{"formula": "B2NP", "sg": "P-4m2", "case": "at 6 GPa", "xc": "TASK", "calculated E_g^dir [eV]": 0.686}